| Crystal | System | Method | Remark | Bader atomic charge q(Ti) in the electronic ground state [e] | Ti Bader charge (core-hole state, incl. hole charge) [e] |
|---|---|---|---|---|---|
| clean C54 TiSi$_{2}$(001) surface | surface Ti atom (bonded to 8 Si, and to Cl and P of the adsorbate; 0.1 Å above the adsorbate-free surface's top heavy atom) beside reacted PCl3 (split into P (on Si and Ti) and 3 × Cl (on Ti)), coverage = 0.64/nm2 | r2SCAN on r2SCAN+rVV10 geometries | the thin slab distorts; the surface is metastable, as it has a lower form; other products may be lower | 1.42 | 1.03 |